Calculated properties

* the reaction Al(CH3)3* → Al(CH3)2* + CH3* on Al-terminated Al3Ta(110) precovered with 8.6 CH3O per nm², 1.4 nm² cell: r2SCAN+rVV10//rev-vdW-DF2 (remark: the same calculation in rev-vdW-DF2 missed its lab check on clean surfaces' barriers; the layer has a lower arrangement that the search missed; the saddle has no imaginary mode on a rigid slab; the surface itself rearranges; the layer rearranges into a higher form than its reference, and a lower one may exist; getting through the layer probably has a higher barrier) transition-state energy referenced to the vapour-phase reactant 1.61 eV
* bare (111)-oriented iridium surface, Ti atom (bonded to 4 I, and to 4 Ir of the surface) of intact adsorbed TiI4, adsorption density 0.98 nm⁻²: RPBE ΔSCF on r2SCAN+rVV10 geometries (remark: not checked against measurements; partly dissociated, with a bond stretched by over 18%; at best metastable, as a reacted form is lower; less sure for a transition metal in a compound) core-level Ti 2p3/2 binding-energy shift (relative to Ti bonded to 4 I in gaseous titanium tetraiodide, after adding the adsorbate-free surface's work function) -2.95 eV
* reaction of SiBr₂Cl₂ with HCl to form SiBrCl₃ and HBr in the gas phase: PBE0-D3(BJ)//ωB97X-D3(BJ) (remark: the same calculation in ωB97M-V missed its lab check on activation energies) ΔH‡ (298 K, singlet path, vs. separated reactants) 145.9 kJ/mol
* bare, unpassivated (-111) surface of the monoclinic polymorph of ZrO₂, surface Zr atom (bonded to 6 O and H; 1.4 Å below the adsorbate-free surface's top heavy atom) beside intact adsorbed SiHMe3, adsorption density 0.75 nm⁻²: PBEsol ΔSCF on r2SCAN+rVV10 geometries (remark: its lab check passed, but had no case like this; at best metastable, as a reacted form is lower; less sure for a transition metal in a compound) Zr 3d5/2 chemical shift referenced to the substrate's own Zr 3d5/2 line -0.02 eV
* Al₇ScN₈ [Cm, #8], Br_N, ordered alloy, Wyckoff position 2a, coordinated by 4 Al at an average distance of 1.94 Å: r2SCAN with HSE06 band edges + a polaron self-interaction correction (remark: such peaks were too low in GaN) emission maximum assuming radiative hole capture by a center of charge +1 3.86 eV
* HfN [Fm-3m], Sn migration by the vacancy mechanism, on Hf's site, paired with a vacancy of Hf, rich limits set by the pure elements or spontaneous vacancies, ignoring other compounds: RPBE on r2SCAN geometries (remark: the same calculation in r2SCAN missed its lab check; diffusion in real samples may be far faster) diffusion activation energy at the equilibrium vacancy concentration under Hf-rich conditions 4.09 eV, diffusion activation energy at the equilibrium vacancy concentration under N-rich conditions 3.33 eV
* ZnO (zinc monoxide), V_Zn–N_O center, total magnetization (μB): 2 for q = -1, 1 for q = -2: HISS (remark: one charge is never the lowest (negative U)) configuration coordinate displacement ΔQ for the -1/-2 transition 2.89 amu^½ Å, largest atomic displacement between the -1 and -2 charge states 0.25 Å
* near-interfacial O_i defect in an a-Al₂O₃/a-In₃GaZn₂O₈ stack, 2.7 Å into the amorphous In3GaZn2O8 from interface 1, bonded to 1 In + 1 O + 1 Zn at charge +1, bonded to 2 Ga + 1 In at charge -2, Fermi level at the VBM of amorphous In3GaZn2O8, against O2 molecules: HISS (remark: one site in one model; its depth differs with its charge; not checked against measurements) formation energy for a defect charge of +1 -1.01 eV
* monoclinic hafnium dioxide [P2₁/c, #14], Nb_Hf–Lu_Hf center, charge +1, spin 1/2, about C1 symmetry, nucleus: Hf with 7 O at 2.06 to 2.18 Å, 2.16 Å from the atom with the most spin: r2SCAN on HSE06 geometries (remark: the isotropic part lacks core polarization) Hf-177 isotropic HFCC -15.9 MHz, ¹⁷⁷Hf anisotropic hyperfine parameter b (A∥ = a + 2b) -0.54 MHz
* Si₂CN₄ (silicon carbodiimide nitride) [Aea2, #41], Li_C: HSE06 (remark: this charge state isn't settled) d_min(Li–N), q = +3 2.06 Å, off-center distance of the Li dopant, charge state +3 3.20 Å, d_min(Li–N), q = +2 2.12 Å, off-center distance of the Li dopant, charge state +2 2.79 Å, d_min(Li–N), q = +1 2.09 Å, off-center distance of the Li dopant, charge state +1 2.85 Å
* elementary step CH₂C(CH)O* → CH₂C(C)O* + H* at the Al/Ru-terminated (110) surface of RuAl: harmonic transition-state theory on RPBE//rev-vdW-DF2 log10 k_fwd (s⁻¹) at 200 °C 5.9, log10 k_fwd (s⁻¹) at 300 °C 7.2, log10 k_fwd (s⁻¹) at 400 °C 8.1, log10 of the reverse rate constant in s⁻¹ at 300 °C, per site at unit coverages 6.6
* NbN (niobium(III) nitride) [P-6m2, #187], vacancy-assisted Hf migration, substituting for Nb, as a complex with a vacant Nb site: PBEsol on r2SCAN geometries (remark: not checked against measurements) Eb(solute–vacancy), with Eb > 0 for attraction 0.31 eV
* reaction of Hf(OH)₂I₂ with H₂O to form Hf(OH)₃I and HI in the gas phase: transition-state theory with Eckart tunneling on ωB97M-V//ωB97X-D3(BJ) (remark: this method missed its lab check on rates) log10 of the per-collision reaction probability at 100 °C in the high-pressure limit -7.2, log10 of the per-collision reaction probability at 200 °C in the high-pressure limit -6.5, log10 of the per-collision reaction probability at 300 °C in the high-pressure limit -6.1, log10 of the per-collision reaction probability at 400 °C in the high-pressure limit -5.7
* thermal ALD of TiN on N/Ti-terminated TiN(100) from Ti(N(CH3)2)3Cp, then NH3, then H2, doses: 10 Pa for 2 s then 100 Pa for 10 s then 100 Pa for 10 s, with 5 s purges: a mean-field microkinetic model on RPBE//rev-vdW-DF2 (worse than guessing on published processes) (remark: this model missed its lab check; the model lacks some of a nitride's states, so a lack of growth may be false; growth from the precursor alone may be false; the model has no sink for the precursor's carbon, so any that stays limits growth; no growth of TiN; that may be false, as this functional puts deposition too far uphill) net growth per cycle (GPC) of N at 400 °C 0.00 atoms/nm², net growth per cycle (GPC) of Ti at 400 °C 0.00 atoms/nm²
* GaN (gallium mononitride), Mg_Ga–Fe_Ga center, net charge 0, S = 2 spin state, roughly Cs-symmetric: DD-PBE0 on HSE06 geometries sum of Fe atomic spin populations 3.61 electrons, sum of Ga atomic spin populations 0.13 electrons, sum of Mg atomic spin populations 0.00 electrons, sum of N atomic spin populations 0.26 electrons
* Si (elemental silicon), Te_Si–B_Si center, charge 0, spin 1/2, about Cs symmetry, nucleus: Si with 4 Si at 2.35 to 2.36 Å, 5.78 Å from the atom with the most spin, mean of 4 alike: HSE06 (remark: the cell is far too small for this state; sensitive to the k-mesh; the isotropic part lacks core polarization) A_iso(²⁹Si) -19.2 MHz, axial component b of the ²⁹Si hyperfine tensor (A∥ = a + 2b) -0.26 MHz
* SiC (carborundum) [P6₃mc, #186], substitutional Nb on the Si site at the C core of the basal 90° Shockley partial dislocation, 4H polytype, Burgers vector 1/3⟨1-100⟩, line along ⟨11-20⟩, glide plane (0001), core structure: glide set, with the single-period reconstruction, one defect per 12.3 Å of line: HSE06 on r2SCAN geometries (remark: the same calculation in r2SCAN missed its lab check in Si) segregation energy from the bulk (charge state +1) to the dislocation core (charge state 0), Fermi level at mid-gap, sign chosen so that positive means attraction 1.50 eV, binding energy to the dislocation in charge state +1 (positive = attractive) 1.48 eV, binding energy to the dislocation in charge state 0 (positive = attractive) 2.02 eV, binding energy to the dislocation in charge state -1 (positive = attractive) 3.23 eV
* H₂* dissociation to 2 H* on C₆H₆/Mo(321) at a coverage of 1.8 C₆H₆/nm², surface cell area 1.67 nm²: r2SCAN+rVV10//rev-vdW-DF2 (remark: the same calculation in rev-vdW-DF2 missed its lab check on clean surfaces' barriers; the clean surface's cell may differ in width) change in transition-state energy from the clean surface, with both energies relative to the gas 0.15 eV
* Al₀.₆₇Sc₀.₃₃N (wurtzite), Ca content 8.33% and Ti content 8.33% of cation sites, fully relaxed, single Al₂₄Sc₁₆Ti₄Ca₄N₄₈ SQS: r2SCAN open-circuit longitudinal sound velocity along the c axis 8.09 km/s
* bare Ta(110), Al atom (in AlCl2; bonded to 2 Cl, and to 3 Ta of the surface) of the adsorbed product of the step AlCl3 → AlCl2* + Cl*, coverage 0.81 per nm²: RPBE ΔSCF on r2SCAN+rVV10 geometries (remark: not checked against measurements; the product may have lower forms) Al 2p3/2 BE shift from Al with 3 bonded Cl neighbors in AlCl₃ vapor (WF of the adsorbate-free surface added) -4.37 eV
* gaseous SnCl2Br2, name: dibromodichlorotin: binary-encounter-Bethe (BEB) theory on G0W0 levels//ωB97X-D3(BJ) (remark: not checked against measurements) E(σ_max) for electron-impact ionization 64 eV
* AlSb (aluminium antimonide) [F-43m, #216], primary knock-on aluminum atom, 144-atom simulation box at 0 K, individual trajectory at recoil energy 15.7 eV, 4 bonded Sb neighbours, impulse along [1 1 0.17] at 28° to the direction towards one of them, Al atom 4.3 Å forward along the recoil axis and 0.5 Å off it: RPBE on r2SCAN geometries (remark: not checked against measurements) total formation energy of the relaxed residual defects 2.25 eV
* adsorbed N(CH₃)₃ on Al-terminated Ni₂Al₃(10-11): r2SCAN+rVV10//rev-vdW-DF2 (remark: the same calculation in rev-vdW-DF2 missed its lab check) surface binding energy of the adsorbate, Eb (negative if bound) -1.20 eV, formation energy referenced to gas-phase CH₄, NH₃ and H₂ 1.76 eV
* a-InGaO (In:Ga = 1:2), O atom (bonded to 3 Ga; 3.59 Å from the defect) at an O vacancy (charge +2; the missing O was bonded to 1 In and 2 Ga; nearest metals Ga at 2.0 Å, Ga at 2.3 Å, In at 2.5 Å, Ga at 2.9 Å and Ga at 3.1 Å): HSE06 on r2SCAN geometries (remark: such values missed their lab check; a learned potential made the glass; the sign means little, as η is near 1) C_Q(¹⁷O) 5.34 MHz